First-principles data

When a freestanding (001)-oriented ZrO₂ thin film 6 cation layers thick, cut from the ferroelectric orthorhombic Pca2_1 phase (polar c axis, 1×2 cell, 2 OH⁻ on the P+ face and 2 H⁺ on the P− face, 1 Zn_Zr + 1 V_O per 53 Å² cell, Zn in the outermost cation layer of the P+ face) is calculated with one-shot HSE06 on r2SCAN+rVV10 orbitals and geometries (remark: the same calculation in r2SCAN+rVV10 missed its lab check; the doped film is only metastable; the doped film is only metastable with the dopants in the middle; includes a rearrangement of a face with the dopants in the middle), the segregation energy from the film's middle (negative if favorable) is -0.234 eV per Zn.
When GaN, layered hexagonal, buckling suppressed by constraint, In dopant on 8.33% of cation sites (+3% biaxial strain relative to the wurtzite phase's (0001) plane, one Ga₄₄In₄N₄₈ SQS cell) is calculated with PBEsol (remark: the same calculation in HSE06 missed its lab check), the calculated band gap (counting any defect levels) is 1.30 eV.
When a Sc-for-Sn substitution (ScSn) in tetragonal rutile SnO₂ (spin state with total moment 1 μB for defect charge 0 and 0 μB for defect charge -1) is calculated with HISS (remark: such values missed their lab check), the relaxation energy (charge 0, from the geometry of charge -1) is 1.34 eV, the Huang Rhys factor (charge 0, from the geometry of charge -1) is 40, the effective phonon energy (charge 0, along the 0/-1 configuration coordinate) is 29 meV, the relaxation energy (charge -1, from the geometry of charge 0) is 1.46 eV, the Huang Rhys factor (charge -1, from the geometry of charge 0) is 40 and the effective phonon energy (charge -1, along the 0/-1 configuration coordinate) is 32 meV.
We ran r2SCAN on an O atom (bonded to 1 In, 1 Ga and 2 Zn; to 1 Ga and 2 Zn without the defect; 2.86 Å from the defect) at an O vacancy (charge +2; the missing O was bonded to 1 In, 1 Ga and 2 Zn; nearest metals Zn at 1.5 Å, Ga at 2.3 Å, In at 2.4 Å, Ga at 3.2 Å and Zn at 3.3 Å) in InGaZnO₄ (amorphous, low density, 5.53 g/cm³) (remark: such values missed their lab check; a learned potential made the glass) and found that its quadrupole coupling C_Q of ¹⁷O is 5.75 MHz and its field-gradient asymmetry η is 0.62.